Simulation summary

- amorphous InGaZnO4 generated with a cooling rate of 3 K/ps, In atom (bonded to 6 O; to 5 O without the defect; 2.80 Å from the defect) at interstitial H (charge -1; as a hydroxyl; nearest metals Ga at 2.4 Å, Ga at 2.5 Å, Zn at 2.5 Å, Ga at 2.8 Å and In at 2.8 Å): HSE06 on r2SCAN geometries (remark: such values missed their lab check, which had only other elements; a learned potential made the glass; the structure isn't a minimum in HSE06; metals trap two of the electrons, and in HSE06 such forms are almost never as stable as charge +1; includes a lasting rearrangement of the glass) ¹¹⁵In quadrupolar coupling constant C_Q 103 MHz